{"formula": "ZnK2Te2", "sg": "#15", "case": "neutral K interstitial, relative to the pure elements, supercell of 30 atoms", "xc": "PBEsol", "defect formation energy [eV]": 1.0}
{"formula": "PdCs2S2 (010) surface", "sg": "#71", "case": "film thickness 18.4 Å", "xc": "SevenNet-0 (machine-learned potential)", "surface energy [J m⁻²]": 0.3}
{"formula": "Ti2ScKO6 (001) surface", "sg": "#15", "case": "film thickness 5.9 Å", "xc": "EV93", "EA [eV]": 1.6}
{"formula": "VMo3Se7Te", "sg": "#8", "xc": "HSE06+D3(BJ)", "density of states within about 0.4 eV of the Fermi energy [states/eV per atom]": 0.292}
{"formula": "Al3Pd2U", "sg": "#191", "case": "neutral antisite Pd on the U sublattice, relative to the pure elements, supercell of 36 atoms", "xc": "PBEsol", "remark": "not the ground state", "defect formation energy [eV]": 0.6}
{"formula": "CuZr4N2", "sg": "#11", "case": "neutral Zr vacancy (4-fold site), 28-atom host supercell", "xc": "r2SCAN", "mean outward relaxation of the nearest neighbours around the defect [angstrom]": 0.199, "displacement d_max of the most displaced host atom [angstrom]": 0.243}
{"formula": "HfGe2BiO8 (100) surface", "sg": "#119", "case": "film thickness 10.2 Å", "xc": "r2SCAN", "electron work function [eV]": 6.9}
{"formula": "Al2CrV3C2", "sg": "#156", "xc": "PBEsol", "density of states within about 0.2 eV of the Fermi energy [states/eV per atom]": 0.593, "polycrystalline shear modulus in the Voigt-Reuss-Hill approximation [GPa]": 141.4, "modulus of elasticity (Hill average) [GPa]": 339.1, "C11 [GPa]": 364.0, "C12 [GPa]": 80.66, "C13 [GPa]": 115.4}
{"formula": "TiCo2Al3", "sg": "P4/mmm", "xc": "MACE-MPA-0 (machine-learned potential)", "C44 [GPa]": 133.9, "ν_VRH": 0.268, "longitudinal acoustic velocity (polycrystalline average) [km/s]": 7.503, "isotropic aggregate VS [km/s]": 4.224, "ΘD (elastic) [K]": 593.8}
{"formula": "AlGa2Pd2 (11-20) surface", "sg": "#164", "case": "film thickness 8.4 Å", "xc": "r2SCAN+rVV10", "surface energy [J m⁻²]": 1.5}
{"formula": "Ga2In2N3As (11-20) surface", "sg": "#160", "case": "film thickness 5.3 Å", "xc": "HSE06", "remark": "doubtful: this k-mesh is coarse for a metal", "VBM depth below vacuum [eV]": 5.4}
{"formula": "IrMnTi4", "case": "(110)-oriented slab, thickness t ≈ 8 Å", "xc": "r2SCAN", "remark": "doubtful", "net magnetization [Bohr magnetons per atom]": 0.1}
{"formula": "Ga2NiRuLa (100) surface", "sg": "#129", "case": "film thickness 6.5 Å", "xc": "r2SCAN+rVV10", "remark": "doubtful", "density of states within about 0.2 eV of the Fermi energy [states/eV per atom]": 0.544}
{"formula": "Ni2PtCo3 (100) surface", "sg": "#12", "case": "film thickness 11.4 Å", "xc": "HSE06", "electron work function [eV]": 4.1}
{"formula": "Fe4Y3B4C3", "sg": "#139", "xc": "HISS", "maximum atom-resolved spin moment [Bohr magnetons]": 2.474}
{"formula": "SnSi6CGe6", "sg": "P1", "case": "neutral Ge vacancy (site 2 of 6), 28-atom cell", "xc": "r2SCAN+SOC", "density of states within about 0.4 eV of the Fermi energy [states/eV per atom]": 0.172}